Q: What does HSE06 ΔSCF on r2SCAN+rVV10 geometries give for an F atom (bonded to C, and to Hf of the surface) of intact adsorbed hexafluoroacetylacetone (enol) on bare monoclinic-phase HfO$_{2}$ (001) substrate (θ = 0.95 nm⁻²) (remark: not checked against measurements; the surface is metastable, as it has a lower form; at best metastable, as a reacted form is lower; a bond of the surface opens)?
A: The core-level F 1s binding-energy shift (relative to F bonded to C in gaseous Hhfac, a mean over 3 such atoms) is -0.64 eV.

Q: What does HSE06 ΔSCF on r2SCAN+rVV10 geometries give for an F atom (bonded to Nb; accepting an H bond from O; one of 5 alike) of intact adsorbed NbF5 on hydroxylated α-Al2O3(0001), with 15.3 bridging OH per nm² (coverage 0.73 per nm²) (remark: not checked against measurements; a bond of the surface opens; less sure, as electrons probably drifted into a level that the hole pulls down)?
A: The core-level F 1s binding-energy shift (relative to F bonded to Nb in gaseous NbF5, a mean over 5 such atoms) is -2.89 eV.

Task: estimate the PBEsol ΔSCF on r2SCAN+rVV10 geometries result for an F atom (bonded to 3 La of the surface) of reacted ClF3 (split into ClF2 (on La) and F (on La)) on hydroxylated hexagonal La2O3(0001), with 10.0 OH per nm² (coverage 0.83 per nm²) (remark: not checked against measurements; one of several forms of this termination; the surface is metastable, as it has a lower form; other products may be lower; a little less sure, as it converged slowly).
Answer: core-level F 1s binding-energy shift (relative to F bonded to Cl in gaseous ClF3, a mean over 3 such atoms) -5.68 eV